Computed values

C10H8Br4CdN2 [P21/c, no. 14], (001) surface plane, outermost layer H, subsurface H
functional: r2SCAN+rVV10
position of filled surface states above the valence band edge: 0.26 eV
unoccupied surface-state position below the conduction band edge: 0.16 eV
mean tensile surface stress (τ11 + τ22)/2: 0.1 N/m

CoAs2O6 [P-31m, no. 162], (10-12) surface plane, outermost layer O, subsurface As
functional: r2SCAN+U
position of filled surface states above the valence band edge: 0.60 eV
mean tensile surface stress (τ11 + τ22)/2: 1.3 N/m

SrV3O7 [Pnma, no. 62], (100) surface plane, outermost layer Sr, subsurface 2 O, O and 2 V
functional: r2SCAN+U
position of filled surface states above the valence band edge: 0.20 eV
unoccupied surface-state position below the conduction band edge: 0.68 eV
mean tensile surface stress (τ11 + τ22)/2: -0.1 N/m

C7H7LaN2O8 [P-1, no. 2], (11-2) surface plane, outermost layer H (out of H2O2), subsurface HO (out of H2O), H (out of H2O), H, HO2 (out of H2O2) and H
functional: r2SCAN+rVV10
position of filled surface states above the valence band edge: 0.29 eV
mean tensile surface stress (τ11 + τ22)/2: 0.2 N/m

SrB2S4 [R-3], (01-15) surface, ending in half a plane of S over 2 S and B
functional: DFT (r2SCAN)
position of filled surface states above the valence band edge: 0.92 eV
mean tensile surface stress (τ11 + τ22)/2: 0.5 N/m

Al2(SeO3)3 [P63/m], (11-22) surface, ending in O (out of SeO) over 2 O (out of 3 O), SeO, 2 Al (out of Al2SeO), SeO (out of Al2SeO), O (out of 3 O), Se (out of SeO) and 3 O
functional: DFT (r2SCAN)
position of filled surface states above the valence band edge: 0.44 eV
mean tensile surface stress (τ11 + τ22)/2: 0.5 N/m

SrCu2F8 [I422, no. 97], (001) surface plane, outermost layer half a plane of Cu, subsurface 4 F
functional: DFT (r2SCAN)
position of filled surface states above the valence band edge: 0.35 eV
mean tensile surface stress (τ11 + τ22)/2: -1.0 N/m

ZnAlCrS4 [Imma, no. 74], (110) surface plane, outermost layer half a plane of Zn, subsurface 2 S
functional: DFT (r2SCAN)
position of filled surface states above the valence band edge: 0.37 eV
mean tensile surface stress (τ11 + τ22)/2: 0.2 N/m

TlBe2(BO3)F2 [R32, no. 155], (01-12) surface plane, outermost layer F, subsurface Be
functional: DFT (r2SCAN)
position of filled surface states above the valence band edge: 0.22 eV
mean tensile surface stress (τ11 + τ22)/2: -0.4 N/m

BiPO4 [P21/m], (010) surface, ending in O over BiPO2
functional: DFT (r2SCAN)
position of filled surface states above the valence band edge: 0.28 eV
mean tensile surface stress (τ11 + τ22)/2: 1.1 N/m

Y2MoO6 [C2/c, no. 15], (010) surface plane, outermost layer 2 O, subsurface 2 O, 2 O and Y
functional: DFT (r2SCAN)
position of filled surface states above the valence band edge: 0.43 eV
mean tensile surface stress (τ11 + τ22)/2: 1.0 N/m

Na3NiH5 [Cmcm, no. 63], (110) surface plane, outermost layer H, subsurface Na
functional: DFT (r2SCAN)
position of filled surface states above the valence band edge: 0.30 eV
mean tensile surface stress (τ11 + τ22)/2: -0.1 N/m